Simulation summary

Crystal	System	Functional	Remark	Energy of the uncleaved crystal above the bulk monoclinic phase (space group P21/c) [meV per cation]
slab model of the orthorhombic Pca21 Hf0.5Zr0.5O2 (001) surface (free-standing, 4 cation layers)	polar axis c, Hf and Zr in alternate planes, with 2 H2O taken up on each face per 26 Å² cell	PBEsol on r²SCAN+rVV10 geometries	not checked against measurements	55.8